| compound | symmetry | system | method | remark | result |
|---|---|---|---|---|---|
| reaction Ru(cymene)(chd)* → Ru(chd)* + cymene* on Ru(0001) precovered with 5.0 H per nm² | - | 1.59 nm² cell, chd: 1,3-cyclohexadiene, cymene: p-cymene | RPBE//rev-vdW-DF2 | the search may have missed a lower arrangement of the layer; DFT didn't follow the whole path; the reactant is unbound in this method, so this means little | activation barrier relative to the adsorbed reactant 1.02 eV |
| fluorinated monoclinic HfO2(-111) surface (18.3 F/nm²) | - | surface Hf atom (bonded to 7 O and F; 5.5 Å below the adsorbate-free surface's top heavy atom) beside intact adsorbed InMe3, surface coverage 0.76 nm⁻² | r2SCAN on r2SCAN+rVV10 geometries | the surface is metastable, as it has a lower form; partly dissociated, with a bond stretched by over 18%; at best metastable, as a reacted form is lower; a bond of the surface opens | Bader charge on Hf in the ground state 2.67 e; Q_Bader of Hf (final state, incl. core-hole charge) 2.82 e |
| a single Ni adatom at a B step (with a triangular microfacet) of Mg(0001) | - | - | transition-state theory on RPBE with r2SCAN+rVV10's prefactor | the same calculation in r2SCAN+rVV10 missed its lab check on barriers; the adatom is metastable, as it's lower once it enters or rearranges the surface; the prefactor is assumed, and may be tenfold off; only a scale, as the barrier is under 3 kT | per-path rate constant for interlayer exchange down the step at 25 °C 2.8e+12 s⁻¹; per-path rate constant for interlayer exchange down the step at 100 °C 2.8e+12 s⁻¹; per-path rate constant for interlayer exchange down the step at 250 °C 2.8e+12 s⁻¹; per-path rate constant for interlayer exchange down the step at 400 °C 2.8e+12 s⁻¹ |
| 4H-SiC | P63mc | Cl on C's site next to vanadium (V, which isn't a vacancy) on Si's site, 4H polytype, charge 0, spin 1, on the quasi-cubic site of C and the quasi-cubic site of Si, about Cs symmetry, nucleus: V with 4 C at 1.98 to 2.46 Å and 1 Cl at 2.35 Å, part of the defect and with the most spin | DFT-HSE06 | transition-metal guests' couplings missed their lab check; the orbital term is left out, and may be large | A_iso(⁵¹V) -104 MHz; axial anisotropy (A∥ − A_iso)/2 of the ⁵¹V hyperfine tensor 41.9 MHz |
| β-Ga2O3 | C2/m, No. 12 | Mg replacing Ga paired with Cl replacing O, q = +1, S = 1/2, O site (3 Ga neighbors, d_avg = 1.91 Å) and Ga site (6 O neighbors, d_avg = 2.00 Å), point group ~C1 | r2SCAN on HSE06 geometries | - | total spin population on the Cl atoms 0.00 electrons; total spin population on the Ga atoms -0.02 electrons; total spin population on the Mg atoms 0.00 electrons; total spin population on the O atoms 1.02 electrons |
| amorphous In-Ga-Zn oxide (In:Ga:Zn = 10:1:1) | - | O atom (bonded to 3 In and 1 Ga at 1.87 to 2.34 Å), defect-free, quenched sample 7 | DFT-r2SCAN | such values missed their lab check; a learned potential made the glass | electric quadrupole coupling constant C_Q of the O-17 nucleus -2.70 MHz; η (EFG) 0.74 |
| Mo(110) (clean) | - | band of the in-plane vibration of H bonded to three Mo (the highest in wavenumber of 3 such; one mode per cell) at the reacting site after the step SiH3* → SiH2* + H* (earlier: SiH4 dissociates at its bond to H), simulation cell of 1.1 nm² | DFT-PBEsol | not checked against measurements; the product may have lower forms | out-of-plane IR intensity per cell 0.1 km/mol |
| beta-Si3N4 | - | Pd replacing Si, net charge 0, spin quantum number 1, approx. C1 local symmetry | DFT-HSE06 | the ground state is unsure | total spin population on the N atoms 1.10 electrons; total spin population on the Pd atoms 0.83 electrons; total spin population on the Si atoms 0.07 electrons |
| alpha-Al2O3 | R-3c | Cl on O's site next to Ge on Al's site, charge -1, spin 1/2, about C1 symmetry, nucleus: Ge with 3 O at 2.01 to 2.10 Å and 1 Cl at 2.65 Å, part of the defect and with the most spin | DFT-HSE06 | the isotropic part lacks core polarization | isotropic hyperfine coupling A_iso of the ⁷³Ge nucleus 24.3 MHz; b(⁷³Ge) (hyperfine tensor with A∥ = a + 2b) -43.2 MHz |
| a single Co adatom on Cu(111) with Mg in a quarter of its top layer | - | - | transition-state theory on RPBE with r2SCAN+rVV10's prefactor | not checked against measurements; the added element's arrangement is assumed; the prefactor is assumed, and may be tenfold off | atomic exchange rate per path, adatom with surface atom, at 25 °C 240 s⁻¹; atomic exchange rate per path, adatom with surface atom, at 100 °C 29000 s⁻¹; atomic exchange rate per path, adatom with surface atom, at 250 °C 6.6e+06 s⁻¹; atomic exchange rate per path, adatom with surface atom, at 400 °C 1.4e+08 s⁻¹ |
| gaseous PO2H | - | name: hydridodioxophosphorus | binary-encounter-Bethe (BEB) theory on G0W0 levels//ωB97X-D3(BJ) | not checked against measurements | total ionization cross section at an incident electron energy of 15 eV 0.280 Å²; total ionization cross section at an incident electron energy of 20 eV 1.42 Å²; total ionization cross section at an incident electron energy of 30 eV 3.38 Å²; total ionization cross section at an incident electron energy of 50 eV 5.27 Å²; total ionization cross section at an incident electron energy of 70 eV 5.89 Å²; total ionization cross section at an incident electron energy of 100 eV 5.99 Å² |
| CoCl2(10-14) slab with one more CoCl2 unit | - | reaction Co(THF)* + THF(g) → Co(THF)2* at the added Co atom (originally bonded to 4 Cl), cell area 1.49 nm² | r2SCAN+rVV10 | not checked against measurements | ligand uptake energy (negative = exothermic) -0.87 eV |